H loss from AlH(N(CH3)2)* to form Al(N(CH3)2)* + H* on IrAl(110) (Al/Ir-terminated)
functional: r2SCAN+rVV10//rev-vdW-DF2
remark: the same calculation in rev-vdW-DF2 missed its lab check; a bond is so stretched that an adsorbate may be little more than its pieces
intrinsic activation energy of the surface step, from the adsorbed reactant: 0.17 eV

Si-N bond breaking by H2O (H3PO4-assisted, aqueous, Si3N4 cluster model Si(NHSiH3)(NH2)2-NHSiH3), 3 extra explicit H2O, [etchant] = 1 M, associative pathway
functional: LC-ωPBE-D3(BJ)/SMD//B3LYP-D4
remark: this method missed its lab check
reactant-complex free energy at 25 °C, referenced to the free reactants: -20.3 kJ/mol
ΔG_TS1 relative to the sum of the isolated reactants (Si–O bond making, T = 25 °C): 14.6 kJ/mol
Gibbs free energy of the first intermediate (adduct) relative to the separated reactants at 25 °C: -5.2 kJ/mol
Gibbs free energy change from the isolated reactants to the second transition state (hydrogen transfer) at 25 °C: -1.2 kJ/mol
free energy of intermediate 2 (an adduct) with respect to the isolated reactants at 25 °C: -0.2 kJ/mol
free energy of adduct intermediate IM3 with respect to the isolated reactants at 25 °C: -58.8 kJ/mol

amorphous InGaZnO4 cooled from the melt at 270 K/ps, O atom (bonded to 3 Ga; 2.89 Å from the defect) at an O vacancy holding one H (charge -1; as H on metal; the missing O was bonded to 2 In and 1 Ga; nearest metals Zn at 1.5 Å, In at 1.9 Å, Zn at 2.1 Å, Zn at 2.6 Å and Ga at 3.0 Å)
functional: HSE06 on r2SCAN geometries
remark: such values missed their lab check; a learned potential made the glass; metals trap two of the electrons, and in HSE06 such forms are almost never as stable as charge +1; includes a lasting rearrangement of the glass; the sign means little, as η is near 1
¹⁷O quadrupole coupling C_Q (eQV_zz/h): -4.11 MHz

rock-salt ZrN (space group Fm-3m), (111) top surface, current along [10-1], single crystal with fully diffuse surfaces
functional: r2SCAN + a Boltzmann size-effect model
remark: not checked against measurements; its bulk resistivity comes from a calculation that missed its lab check; the phonons aren't converged
295 K resistivity of a square nanowire, 5 nm × 5 nm cross-section: 27.5 μΩ cm
295 K resistivity of a square nanowire, 10 nm × 10 nm cross-section: 20.4 μΩ cm
295 K resistivity of a square nanowire, 20 nm × 20 nm cross-section: 17.1 μΩ cm